| compound | space group | method | calculated E_g (incl. any SOC shift) − STH level depth [eV] |
|---|---|---|---|
| Li2Zr4O9 (lithium zirconium oxide) | P-3c1 | derived from HSE06, and from the study of self-trapping (r2SCAN, with the carrier's self-interaction removed), with any spin-orbit correction | 4.11 |